Relaxed structures from a DFT study of interstitial B near the interface of SiO2 on Si(001) (model 2)

They can include metastable forms and reference structures, such as a clean host or a free molecule. Learned potentials proposed many of the starting structures, and made any amorphous part.

A periodic cell (BH6O84Si167, charge +1), relaxed in r2SCAN:
258
Lattice="12.1738 0 0 0 12.1738 0 0.0833 -0.0539 29.9199" pbc="T T T"
H 12.146 8.18 0.051
Si 9.077 6.948 0.195
Si 7.019 10.743 0.532
Si 4.119 5.257 0.675
O 7.866 7.933 0.664
Si 0.945 0.397 0.805
O 8.621 5.574 0.922
Si 10.065 3.003 1.077
O 3.907 6.813 1.065
Si 11.178 7.752 1.077
O 2.059 11.421 1.145
H 3.529 1.232 1.153
Si 4.916 1.761 1.229
Si 0.029 4.088 1.207
Si 10.916 11.636 1.247
Si 7.33 8.845 1.936
O 3.009 9.105 1.892
Si 6.159 0.053 2.211
Si 8.748 4.59 2.224
Si 1.148 2.33 2.283
Si 4.749 3.763 2.373
Si 3.565 7.656 2.419
Si 9.938 1.146 2.474
Si 12.07 6.064 2.45
Si 11.011 9.651 2.456
Si 2.53 10.567 2.457
Si 6.755 4.276 3.53
Si 5.611 8.008 3.513
Si 7.948 0.66 3.628
Si 9.051 9.19 3.615
Si 4.371 11.5 3.618
Si 2.968 3.005 3.676
Si 1.813 6.675 3.694
Si 10.292 5.456 3.812
Si 0.651 10.22 3.825
Si 11.667 1.808 3.865
Si 6.156 6.131 4.894
Si 3.697 1.168 4.976
Si 7.332 2.48 4.981
Si 2.413 4.841 5.045
Si 9.663 7.351 5.035
Si 4.965 9.723 5.021
Si 8.516 10.996 5.013
Si 10.997 3.653 5.147
Si 0.071 12.105 5.127
Si 1.246 8.429 5.164
Si 5.514 1.833 6.344
Si 4.318 5.485 6.298
Si 1.917 0.563 6.419
Si 9.138 3.031 6.415
Si 7.886 6.707 6.401
Si 11.524 7.887 6.428
Si 3.129 9.096 6.401
Si 6.734 10.369 6.408
Si 10.358 11.542 6.403
Si 0.639 4.274 6.477
Si 6.131 0.025 7.744
Si 4.918 3.667 7.702
Si 3.712 7.274 7.741
Si 9.762 1.196 7.762
Si 1.272 2.405 7.764
Si 8.54 4.874 7.752
Si 12.169 6.09 7.813
Si 7.314 8.537 7.766
Si 10.963 9.728 7.778
Si 2.516 10.922 7.777
Si 7.954 0.589 9.13
Si 11.604 1.796 9.115
Si 3.104 3.046 9.091
Si 6.734 4.245 9.109
Si 1.865 6.716 9.112
Si 5.503 7.916 9.126
Si 9.137 9.126 9.133
Si 0.648 10.337 9.107
Si 4.333 11.572 9.124
Si 10.349 5.466 9.155
Si 2.481 4.872 10.44
Si 3.704 1.224 10.473
Si 7.34 2.409 10.48
Si 10.973 3.615 10.478
Si 6.162 6.093 10.454
Si 9.76 7.321 10.493
Si 1.253 8.535 10.495
Si 4.923 9.753 10.494
Si 8.56 10.947 10.513
Si 0.045 12.148 10.489
Si 1.884 0.596 11.833
Si 0.649 4.259 11.785
Si 4.342 5.464 11.775
Si 3.077 9.2 11.841
Si 5.531 1.781 11.855
Si 9.152 3.001 11.86
Si 7.948 6.727 11.864
Si 11.576 7.949 11.851
Si 6.741 10.339 11.882
Si 10.404 11.535 11.873
Si 1.271 2.442 13.138
Si 12.161 6.075 13.119
Si 3.747 7.316 13.067
Si 9.755 1.164 13.231
Si 4.934 3.647 13.161
Si 8.55 4.876 13.168
Si 7.423 8.562 13.274
Si 11.019 9.748 13.307
Si 2.459 10.987 13.287
Si 6.062 12.12 13.264
Si 1.89 6.729 14.31
Si 11.634 1.827 14.494
Si 3.124 3.004 14.487
Si 10.361 5.439 14.529
Si 5.531 7.978 14.524
Si 7.903 0.507 14.587
Si 6.789 4.213 14.571
Si 9.228 9.164 14.741
Si 0.658 10.397 14.711
Si 4.261 11.515 14.722
Si 2.457 4.916 15.627
Si 5.791 6.003 15.682
Si 1.511 8.469 15.821
Si 7.405 2.379 15.903
Si 10.981 3.613 15.864
Si 9.976 7.257 15.945
Si 12.167 0.136 16.022
Si 3.671 1.266 15.98
Si 4.865 9.616 16.103
Si 8.519 10.985 16.147
Si 0.628 4.511 17.017
Si 12.042 7.488 17.041
Si 3.976 5.998 17.091
Si 5.548 1.974 17.242
Si 9.354 2.558 17.23
Si 10.118 0.236 17.259
Si 3.306 8.277 17.348
Si 1.788 0.902 17.355
Si 6.685 10.08 17.478
O 0.229 5.993 17.638
B 8.992 7.074 17.711
O 7.636 7.031 17.825
O 5.295 3.385 18.019
H 2.166 11.957 18.254
O 5.949 0.919 18.404
O 11.958 8.456 18.365
Si 1.44 2.967 18.549
O 9.086 3.295 18.689
Si 4.22 4.357 18.732
O 9.684 7.326 18.87
Si 7.001 8.166 18.885
O 3.001 8.461 18.955
O 9.934 9.97 19.037
Si 5.953 11.614 19.049
O 2.889 3.508 19.099
Si 10.658 8.557 19.311
Si 10.449 11.488 19.369
O 5.763 7.374 19.569
O 4.462 11.302 19.601
O 0.429 2.872 19.809
O 12.011 11.54 19.85
H 7.864 8.564 20.008
O 4.849 4.929 20.096
Si 8.856 3.105 20.29
O 6.985 11.574 20.3
O 7.88 1.847 20.548
Si 2.89 8.272 20.576
O 9.576 12.027 20.619
Si 5.221 6.369 20.733
O 2.268 12.107 20.783
O 11.018 8.546 20.862
O 10.272 2.788 20.99
O 8.183 4.41 20.977
O 1.39 7.895 20.988
Si 3.616 11.218 20.979
Si 8.083 0.32 21.051
Si 11.857 2.66 21.224
O 3.862 7.117 21.19
Si 0.697 11.986 21.166
O 3.265 9.675 21.266
O 0.112 1.197 21.752
O 11.692 6.274 21.794
Si 12.152 7.818 21.752
O 6.301 6.007 21.888
O 4.524 11.738 22.198
O 0.097 3.75 22.324
Si 7.292 4.768 22.3
O 0.616 10.854 22.288
H 7.934 0.197 22.501
O 6.504 3.422 22.759
Si 11.989 5.202 22.957
O 12.15 8.547 23.204
O 8.22 5.212 23.555
Si 12.162 10.132 23.574
O 1.134 5.729 23.704
Si 4.552 -0.006 23.756
O 4.905 1.563 23.763
O 10.673 10.732 23.79
O 10.791 5.25 24.017
Si 6.059 2.625 24.105
O 3.09 11.862 24.381
Si 9.386 4.767 24.602
O 5.669 11.378 24.598
O 9.491 3.153 24.712
O 7.285 1.823 24.813
O 8.167 10.623 24.761
O 6.284 8.863 24.947
O 0.933 10.408 24.866
O 3.219 5.21 25.022
O 5.598 6.328 24.968
Si 9.685 11.079 25.026
O 5.459 3.72 25.117
O 9.624 0.521 25.226
Si 1.633 5.385 25.189
Si 6.686 10.378 25.336
Si 8.786 1.894 25.435
Si 4.721 5.083 25.52
Si 2.352 10.928 25.47
O 0.955 3.964 25.622
Si 6.027 7.588 25.887
O 3.299 9.679 25.869
O 9.169 5.45 26.055
O 1.252 6.619 26.171
O 10.27 10.164 26.223
O 2.911 2.422 26.507
O 7.365 7.249 26.728
O 0.44 1.544 26.82
Si 1.384 2.886 26.761
O 4.837 7.889 26.939
O 2.117 11.723 26.853
O 8.728 2.216 27.015
O 6.633 10.537 26.966
H 3.625 2.594 27.131
O 4.706 5.151 27.136
Si 8.262 6.021 27.268
Si 3.709 8.98 27.282
O 11.991 8.486 27.485
Si 1.067 7.418 27.571
Si 11.103 9.859 27.564
Si 0.886 0.208 27.659
O 7.292 4.808 27.754
O 11.98 11.196 27.843
O 2.399 8.283 27.922
O 5.424 2.905 28.081
O 1.204 3.66 28.153
Si 5.761 4.498 28.156
O 5.476 0.285 28.273
O 4.389 10.044 28.313
Si 5.804 10.858 28.35
O 9.279 0.144 28.489
Si 8.859 1.71 28.529
O 9.149 6.583 28.509
O 0.899 6.253 28.705
O 9.987 9.772 28.762
Si 5.851 1.664 29.045
O 1.282 0.712 29.151
O 7.446 1.798 29.303
Si 1.319 4.778 29.29
O 9.864 2.642 29.39
O 5.5 5.112 29.619
Si 9.384 11.087 29.578
O 2.881 4.751 29.775

A periodic cell (BH6O84Si167, charge +1), relaxed in HSE06:
258
Lattice="12.1738 0 0 0 12.1738 0 0.0833 -0.0539 29.9199" pbc="T T T"
H 12.123 8.16 0.069
Si 9.057 6.938 0.219
Si 7.023 10.738 0.549
Si 4.119 5.26 0.695
O 7.851 7.92 0.697
Si 0.944 0.392 0.827
O 8.616 5.566 0.95
Si 10.057 3 1.101
O 3.936 6.812 1.099
Si 11.16 7.742 1.101
H 3.53 1.225 1.205
Si 0.018 4.087 1.23
O 2.061 11.424 1.176
Si 4.918 1.753 1.256
Si 10.92 11.629 1.276
O 3.011 9.103 1.916
Si 7.326 8.844 1.959
Si 6.166 0.047 2.228
Si 1.145 2.33 2.295
Si 8.75 4.586 2.251
Si 4.755 3.761 2.387
Si 3.57 7.658 2.442
Si 9.941 1.142 2.495
Si 12.062 6.062 2.473
Si 11.011 9.643 2.478
Si 2.533 10.563 2.478
Si 6.756 4.274 3.549
Si 5.613 8.014 3.535
Si 7.951 0.658 3.644
Si 9.049 9.19 3.632
Si 4.376 11.498 3.631
Si 2.97 3.003 3.682
Si 1.811 6.675 3.706
Si 10.29 5.455 3.834
Si 0.652 10.216 3.841
Si 11.67 1.808 3.878
Si 6.159 6.132 4.905
Si 3.7 1.168 4.981
Si 7.333 2.477 4.993
Si 9.662 7.352 5.049
Si 4.968 9.726 5.038
Si 8.518 10.997 5.027
Si 2.414 4.839 5.05
Si 0.072 12.104 5.135
Si 10.999 3.651 5.16
Si 1.247 8.426 5.177
Si 5.514 1.832 6.35
Si 4.319 5.484 6.302
Si 1.919 0.563 6.422
Si 9.139 3.029 6.423
Si 7.886 6.707 6.41
Si 11.524 7.886 6.435
Si 3.131 9.096 6.409
Si 6.737 10.371 6.419
Si 10.361 11.541 6.41
Si 0.642 4.274 6.483
Si 6.132 0.027 7.749
Si 4.92 3.668 7.703
Si 3.714 7.272 7.743
Si 9.764 1.195 7.765
Si 1.276 2.405 7.765
Si 8.543 4.873 7.755
Si 12.171 6.09 7.816
Si 7.315 8.537 7.77
Si 10.965 9.728 7.782
Si 2.517 10.922 7.779
Si 7.957 0.59 9.13
Si 11.606 1.796 9.111
Si 3.106 3.046 9.089
Si 6.735 4.245 9.107
Si 1.867 6.717 9.11
Si 5.503 7.916 9.125
Si 9.138 9.127 9.133
Si 0.65 10.338 9.105
Si 4.334 11.573 9.123
Si 10.351 5.465 9.154
Si 2.484 4.873 10.434
Si 6.164 6.093 10.447
Si 3.706 1.225 10.468
Si 7.342 2.41 10.475
Si 10.976 3.614 10.472
Si 9.762 7.321 10.488
Si 1.255 8.536 10.49
Si 4.924 9.754 10.488
Si 8.561 10.948 10.508
Si 0.048 12.15 10.482
Si 1.885 0.598 11.823
Si 5.532 1.78 11.845
Si 9.154 3 11.85
Si 0.65 4.261 11.774
Si 4.344 5.465 11.763
Si 11.577 7.951 11.843
Si 3.079 9.202 11.831
Si 7.95 6.728 11.854
Si 6.741 10.341 11.873
Si 10.407 11.537 11.862
Si 1.271 2.445 13.122
Si 4.937 3.648 13.145
Si 12.162 6.076 13.106
Si 3.751 7.317 13.051
Si 9.756 1.164 13.217
Si 8.555 4.877 13.152
Si 7.429 8.565 13.258
Si 11.024 9.753 13.293
Si 2.461 10.989 13.273
Si 6.062 12.12 13.254
Si 1.892 6.733 14.288
Si 11.634 1.828 14.475
Si 3.126 3.005 14.464
Si 6.795 4.204 14.548
Si 10.363 5.437 14.512
Si 5.532 7.988 14.501
Si 7.906 0.505 14.569
Si 9.232 9.169 14.72
Si 0.663 10.401 14.695
Si 4.259 11.516 14.706
Si 2.459 4.92 15.598
Si 5.773 5.998 15.637
Si 10.981 3.61 15.846
Si 1.515 8.47 15.798
Si 7.407 2.373 15.886
Si 9.982 7.262 15.915
Si 12.172 0.142 16
Si 3.667 1.27 15.958
Si 4.866 9.617 16.084
Si 8.519 10.985 16.128
Si 0.631 4.513 16.986
Si 12.043 7.484 17.007
Si 3.974 6.002 17.061
Si 10.123 0.233 17.23
Si 5.545 1.976 17.217
Si 9.356 2.553 17.209
Si 1.785 0.92 17.335
Si 3.309 8.275 17.323
Si 6.68 10.092 17.46
O 0.228 5.992 17.599
B 8.991 7.091 17.675
O 7.638 7.054 17.778
O 5.301 3.397 17.974
H 2.166 11.984 18.241
O 11.963 8.447 18.332
O 5.93 0.926 18.385
Si 1.449 2.988 18.527
O 9.081 3.279 18.67
Si 4.233 4.364 18.699
O 9.678 7.339 18.831
Si 7.011 8.175 18.857
O 3.008 8.444 18.931
O 9.964 9.973 19.013
Si 5.95 11.626 19.035
O 2.905 3.518 19.059
Si 10.669 8.552 19.28
Si 10.465 11.492 19.343
O 5.792 7.371 19.554
O 4.47 11.308 19.604
O 0.456 2.919 19.798
O 12.02 11.567 19.83
H 7.882 8.578 19.971
O 4.862 4.935 20.06
Si 8.869 3.102 20.274
O 6.992 11.585 20.272
O 7.901 1.845 20.551
Si 2.899 8.261 20.551
O 9.582 12.022 20.585
Si 5.239 6.366 20.709
O 11.032 8.525 20.827
O 2.275 12.097 20.777
Si 8.097 0.313 21.032
O 10.295 2.797 20.952
O 8.198 4.4 20.972
O 1.404 7.877 20.973
Si 3.619 11.209 20.974
Si 0.702 12.005 21.149
Si 11.877 2.688 21.203
O 3.881 7.116 21.162
O 3.265 9.664 21.236
O 0.14 1.227 21.722
Si 12.165 7.82 21.735
O 11.699 6.283 21.81
O 6.311 5.992 21.866
O 4.514 11.71 22.208
O 0.089 3.765 22.322
Si 7.3 4.758 22.289
O 0.588 10.889 22.279
H 7.953 0.168 22.479
O 6.506 3.417 22.748
Si 11.982 5.208 22.97
O 12.159 8.57 23.173
O 8.217 5.195 23.552
Si 12.162 10.147 23.564
O 4.925 1.546 23.745
O 1.119 5.723 23.732
Si 4.563 -0.02 23.758
O 10.672 10.727 23.809
O 10.777 5.25 24.021
Si 6.056 2.626 24.093
O 3.11 11.865 24.403
Si 9.376 4.771 24.614
O 5.684 11.366 24.595
O 9.491 3.162 24.749
O 7.284 1.848 24.821
O 0.945 10.416 24.843
O 8.172 10.607 24.789
O 3.201 5.223 25.048
O 5.584 6.327 24.974
O 6.284 8.855 24.968
Si 9.685 11.079 25.042
O 5.426 3.719 25.085
O 9.608 0.521 25.225
Si 1.616 5.388 25.217
Si 6.686 10.369 25.352
Si 8.781 1.897 25.451
Si 4.708 5.081 25.518
Si 2.349 10.936 25.476
O 0.945 3.971 25.66
Si 6.011 7.58 25.9
O 3.283 9.687 25.896
O 9.148 5.464 26.06
O 1.23 6.622 26.192
O 10.277 10.18 26.244
O 2.892 2.413 26.529
Si 1.374 2.89 26.794
O 7.338 7.236 26.752
O 0.425 1.556 26.864
O 4.814 7.882 26.938
O 2.092 11.734 26.85
O 8.722 2.194 27.035
O 6.618 10.541 26.978
H 3.611 2.585 27.141
O 4.712 5.131 27.132
Si 8.245 6.015 27.286
Si 3.698 8.977 27.298
O 11.986 8.495 27.509
Si 1.055 7.421 27.591
Si 11.1 9.866 27.587
Si 0.878 0.212 27.681
O 7.284 4.795 27.767
O 2.39 8.28 27.936
O 11.978 11.198 27.87
O 5.414 2.893 28.102
O 1.219 3.667 28.185
Si 5.754 4.484 28.164
O 5.458 0.272 28.304
O 4.393 10.024 28.332
Si 5.798 10.849 28.368
O 9.284 0.148 28.531
O 9.122 6.575 28.533
Si 8.85 1.705 28.553
O 0.887 6.258 28.724
O 9.986 9.778 28.782
Si 5.837 1.651 29.064
O 1.283 0.698 29.175
O 7.431 1.78 29.313
Si 1.309 4.789 29.318
O 9.838 2.647 29.418
O 5.48 5.103 29.619
Si 9.387 11.086 29.607
O 2.859 4.775 29.827

A periodic cell (BH6O84Si167, net moment 1 μB), relaxed in HSE06:
258
Lattice="12.1738 0 0 0 12.1738 0 0.0833 -0.0539 29.9199" pbc="T T T"
H 12.1 8.153 0.062
Si 9.047 6.932 0.224
Si 7.022 10.733 0.551
Si 4.11 5.251 0.695
O 7.839 7.913 0.695
Si 0.936 0.39 0.834
O 8.605 5.558 0.948
Si 10.051 2.995 1.105
O 3.919 6.803 1.095
Si 11.148 7.737 1.104
H 3.523 1.221 1.194
Si 0.011 4.082 1.232
O 2.052 11.419 1.173
Si 4.911 1.747 1.256
Si 10.914 11.625 1.281
O 3 9.096 1.91
Si 7.317 8.838 1.962
Si 6.157 0.041 2.229
Si 1.137 2.326 2.3
Si 8.741 4.581 2.253
Si 4.747 3.754 2.388
Si 3.558 7.652 2.44
Si 9.931 1.137 2.497
Si 12.054 6.056 2.474
Si 11.002 9.637 2.481
Si 2.523 10.557 2.477
Si 5.601 8.008 3.534
Si 7.94 0.654 3.646
Si 6.747 4.269 3.551
Si 9.039 9.184 3.633
Si 4.365 11.491 3.631
Si 2.962 2.998 3.686
Si 1.802 6.668 3.707
Si 10.281 5.45 3.835
Si 0.644 10.21 3.841
Si 11.66 1.804 3.88
Si 6.148 6.127 4.907
Si 3.691 1.162 4.983
Si 7.322 2.473 4.997
Si 4.957 9.719 5.039
Si 8.506 10.992 5.026
Si 2.404 4.834 5.054
Si 9.651 7.346 5.051
Si 0.062 12.099 5.135
Si 10.988 3.647 5.161
Si 1.236 8.419 5.176
Si 4.308 5.479 6.306
Si 1.909 0.558 6.422
Si 5.504 1.828 6.353
Si 9.129 3.026 6.426
Si 7.875 6.702 6.413
Si 11.513 7.881 6.436
Si 3.119 9.086 6.407
Si 6.726 10.366 6.42
Si 10.349 11.537 6.408
Si 0.631 4.269 6.485
Si 4.909 3.663 7.709
Si 3.704 7.267 7.747
Si 6.123 0.022 7.75
Si 9.754 1.19 7.766
Si 1.265 2.399 7.766
Si 8.531 4.868 7.759
Si 12.16 6.085 7.818
Si 7.303 8.533 7.773
Si 10.949 9.725 7.779
Si 2.503 10.912 7.773
Si 7.948 0.588 9.132
Si 11.596 1.791 9.114
Si 3.091 3.042 9.093
Si 6.725 4.241 9.113
Si 1.853 6.713 9.113
Si 5.494 7.91 9.13
Si 9.127 9.123 9.134
Si 0.633 10.334 9.1
Si 4.319 11.561 9.113
Si 10.339 5.463 9.157
Si 2.473 4.872 10.44
Si 3.691 1.207 10.454
Si 7.329 2.404 10.481
Si 10.964 3.61 10.473
Si 6.154 6.088 10.455
Si 9.748 7.319 10.492
Si 1.238 8.537 10.484
Si 4.912 9.75 10.488
Si 8.55 10.944 10.511
Si 0.035 12.142 10.485
Si 1.875 0.593 11.822
Si 5.507 1.764 11.831
Si 0.634 4.262 11.777
Si 4.332 5.46 11.768
Si 11.565 7.948 11.844
Si 3.06 9.193 11.821
Si 9.145 3.005 11.855
Si 7.942 6.725 11.863
Si 6.734 10.33 11.874
Si 10.396 11.53 11.868
Si 3.757 7.332 13.044
Si 1.266 2.444 13.12
Si 4.939 3.626 13.126
Si 12.15 6.079 13.115
Si 9.745 1.163 13.217
Si 8.536 4.871 13.168
Si 6.052 12.113 13.246
Si 7.406 8.559 13.27
Si 11.015 9.745 13.305
Si 2.458 10.983 13.268
Si 1.896 6.724 14.272
Si 11.626 1.834 14.471
Si 3.12 3.01 14.451
Si 6.738 4.228 14.52
Si 10.345 5.452 14.529
Si 5.521 7.93 14.497
Si 7.891 0.51 14.568
Si 9.22 9.157 14.729
Si 0.667 10.397 14.696
Si 4.261 11.502 14.708
Si 2.462 4.923 15.601
Si 5.977 6.049 15.75
Si 10.972 3.616 15.847
Si 1.546 8.464 15.784
Si 3.671 1.272 15.94
Si 7.392 2.402 15.85
Si 12.178 0.15 15.994
Si 9.988 7.274 15.96
Si 4.882 9.588 16.063
Si 8.516 10.989 16.12
Si 0.629 4.524 16.964
Si 4.02 5.975 16.985
Si 12.075 7.501 17.005
Si 10.12 0.246 17.213
Si 5.548 1.984 17.2
Si 9.333 2.559 17.185
Si 1.795 0.94 17.326
Si 3.343 8.235 17.308
Si 6.688 10.079 17.449
O 0.232 6 17.593
B 9.07 7.098 17.77
O 7.735 7.071 17.936
O 5.294 3.378 17.994
H 2.164 12.005 18.238
O 12.044 8.474 18.334
O 5.95 0.918 18.354
Si 1.465 3.019 18.511
O 9.067 3.275 18.659
Si 4.243 4.402 18.672
O 9.806 7.327 18.902
Si 7.068 8.225 18.917
O 3.031 8.411 18.923
O 10.018 9.979 18.991
Si 5.956 11.623 19.008
O 2.905 3.568 19.065
Si 10.758 8.582 19.29
Si 10.479 11.509 19.323
O 5.841 7.443 19.625
O 4.476 11.324 19.595
O 0.466 2.932 19.784
O 12.029 11.6 19.833
O 4.902 4.967 20.032
H 7.936 8.679 20.018
Si 8.87 3.097 20.259
O 6.99 11.586 20.258
Si 2.927 8.248 20.538
O 7.903 1.844 20.555
O 9.583 12.016 20.57
Si 5.269 6.383 20.711
O 11.117 8.612 20.842
O 2.287 12.111 20.783
O 10.3 2.791 20.933
Si 8.098 0.306 21.014
O 8.212 4.394 20.975
O 1.443 7.845 20.994
Si 3.626 11.21 20.959
Si 0.713 12.032 21.148
Si 11.883 2.705 21.181
O 3.907 7.117 21.179
O 3.265 9.667 21.214
O 0.16 1.257 21.726
O 11.676 6.33 21.833
Si 12.204 7.848 21.75
O 6.323 5.986 21.883
O 4.516 11.694 22.208
O 0.075 3.798 22.296
Si 7.31 4.751 22.285
O 0.597 10.926 22.291
H 7.958 0.152 22.463
O 6.517 3.409 22.747
Si 11.973 5.23 22.963
O 12.211 8.592 23.194
O 8.223 5.182 23.558
Si 12.179 10.17 23.568
O 4.936 1.538 23.74
O 1.117 5.727 23.729
Si 4.571 -0.026 23.751
O 10.678 10.725 23.813
O 10.782 5.252 24.033
Si 6.064 2.621 24.088
O 3.123 11.874 24.415
Si 9.381 4.764 24.618
O 5.689 11.36 24.594
O 7.289 1.846 24.826
O 9.503 3.155 24.757
O 8.177 10.599 24.791
O 0.945 10.452 24.86
O 3.199 5.216 25.044
O 5.582 6.321 24.972
O 6.288 8.849 24.968
Si 9.689 11.073 25.043
O 5.427 3.712 25.08
O 9.61 0.515 25.232
Si 1.615 5.384 25.21
Si 6.69 10.364 25.351
Si 8.785 1.892 25.454
Si 4.708 5.072 25.512
Si 2.357 10.95 25.486
O 0.945 3.965 25.654
Si 6.01 7.573 25.898
O 3.281 9.691 25.899
O 9.148 5.455 26.066
O 1.232 6.614 26.194
O 10.278 10.174 26.246
O 2.892 2.421 26.536
Si 1.37 2.89 26.793
O 7.335 7.227 26.752
O 0.427 1.551 26.861
O 4.811 7.878 26.934
O 2.109 11.742 26.867
O 8.724 2.189 27.038
O 6.62 10.534 26.978
O 4.711 5.123 27.127
H 3.608 2.587 27.154
Si 8.242 6.007 27.288
Si 3.698 8.974 27.297
O 11.989 8.49 27.508
Si 1.057 7.415 27.591
Si 11.103 9.863 27.587
Si 0.882 0.211 27.686
O 7.28 4.788 27.77
O 2.391 8.275 27.935
O 11.986 11.193 27.866
O 5.41 2.887 28.104
O 1.199 3.667 28.181
Si 5.749 4.478 28.164
O 5.458 0.265 28.302
O 4.396 10.017 28.334
Si 5.802 10.843 28.37
O 9.284 0.143 28.532
O 9.116 6.57 28.536
Si 8.849 1.7 28.556
O 0.889 6.256 28.727
O 9.99 9.776 28.783
Si 5.834 1.645 29.066
O 1.273 0.702 29.18
O 7.428 1.775 29.312
Si 1.302 4.783 29.32
O 9.834 2.644 29.419
O 5.471 5.099 29.617
Si 9.387 11.081 29.611
O 2.855 4.76 29.82
